Calculated properties

Compound, System, Theory, Remark, Result
substitutional B on a threefold-coordinated Si site with three Si neighbors near the HfSiO4/Si(001) interface, "0.6 Å deep in Si, interface 2, bottom Si(001)/HfSiO4 interface", DFT (r2SCAN), one site in one model; not checked against measurements, passivation reaction energy (negative if exothermic) exchanging atoms with α-rhombohedral B and Si (Fermi level at mid-gap of Si) 0.44 eV
SiO2 on Si0.75Ge0.25(001) strained to Si, "Si dangling bond (backed by two Si and one Ge, a centre of the Pb family) with B in place of the Si near the interface, 0.9 Å into the Si0.75Ge0.25 from interface 1", DFT (r2SCAN), one site in one model; not checked against measurements, passivation reaction energy (negative if exothermic) exchanging atoms with α-rhombohedral B and Si (Fermi level at mid-gap of Si0.75Ge0.25) 0.03 eV